Calculated properties

With TASK, we obtain for Rb2Cu2TeSe (Amm2) (remark: doubtful) a hole effective mass (harmonic mean over directions) of 0.632 m_e.